Computed values

## O in No. 92
LDA results
magnetic moment: 1.0 μB per atom

## Mg7Ga in No. 187
HSE06 results
density of states within about 0.2 eV of the Fermi level: 0.296 states/eV per atom